Computed values

Task: estimate the HISS result for interstitial H near the interface of amorphous HfO2 on monolayer MoS2 (0.2 Å into the amorphous HfO2 from interface 1, bonded to 1 O at charge +1, bonded to 1 Hf at charge -1) (remark: one site in one model; shallow levels aren't counted).
Answer: stable charge across the gap of monolayer MoS2 1 e

Q: What does HISS give for an O dangling bond (backed by two Al) with F in place of the O near the interface of amorphous Al2O3 on monolayer MoS2 (distance from interface 2 into the amorphous Al₂O₃: 2.0 Å) (remark: one site in one model; shallow levels aren't counted)?
A: The stable charge across the gap of monolayer MoS2 is 0.00 e.